First-principles data

According to Boltzmann equation in r2SCAN+U, Ca2VO3 [C2/m] (temperature: 300) (remark: without scattering by spins) has a r2SCAN+U direction-averaged lattice thermal conductivity κL at 300 K of 20.59 W/(m·K), a smallest principal value of the lattice thermal conductivity tensor at 300 K from the Boltzmann transport equation with r²SCAN+U of 19.71 W/(m·K) and a ratio of maximum to minimum directional lattice thermal conductivity at 300 K from the Boltzmann transport equation with r2SCAN+U of 1.12.